Simulation summary

PBEsol on HSE06 geometries run on α-Al2O3 [R-3c], Zn on Al's site next to interstitial Cu, charge +1, spin 1/2, about C1 symmetry, nucleus: O with 3 Al at 1.85 to 2.03 Å, 1 Cu at 1.96 Å and 1 Zn at 2.13 Å, 1.96 Å from the atom with the most spin finished: isotropic ¹⁷O HFCC = -29.6 MHz, ¹⁷O anisotropic HFCC A_aniso (A∥ = A_iso + 2A_aniso) = -17.4 MHz, spin-up minus spin-down electron count in the atom's Voronoi cell = 0.099 electrons